Simulation summary

NaTaW2Si6N12 in P63/mcm | DFT (r2SCAN) | volume: 11.2 Å³ per atom
Al4Ca3SrSi4 in P-6m2 | DFT (r2SCAN) | volume: 23.0 Å³ per atom
BiSc3Sb2 in Cmcm | DFT (r2SCAN) | volume: 26.5 Å³ per atom
Bi4Ba3O12 in P4/mmm | DFT (r2SCAN) | volume: 16.5 Å³ per atom